Simulation summary

Q: What does HSE06 give for fergusonite LuTaO4 (C2/c) ((100) in-plane biaxial strain of +2%)?
A: The lattice constant a is 6.949 Å, the lattice constant b is 11.09 Å, the lattice constant c is 5.130 Å, the density is 9.466 g/cm³, the mean distance to the nearest neighbour is 1.955 Å and the shortest distance from Ta to its first shell of neighbours is 1.863 Å.
In experiments on unstrained LuTaO4 (phase not stated), the density is 9.75 g/cm³.